Crystal; System; Functional; d_max(Mo-P) within the adsorbate [angstrom]; F–P bond length in the adsorbate [angstrom]
Mo(PF3)6 adsorbed on Mo(110) with a precoverage of 8.0 CO nm⁻²; slab cell with a surface area of 1.75 nm²; rev-vdW-DF2; 2.37; 1.58